DFT results

crystal & space group & functional & bulk-to-shear modulus ratio & longitudinal acoustic velocity [km s⁻¹] & transverse sound velocity [km s⁻¹] & average sound velocity [km s⁻¹] & ΘD [K] & theoretical minimum κL [W/mK] \\
\hline
monoclinic ZrTeSeS & P2_1/m & r2SCAN+rVV10 & 1.65 & 3.56 & 2.06 & 2.29 & 234 & 0.51 \\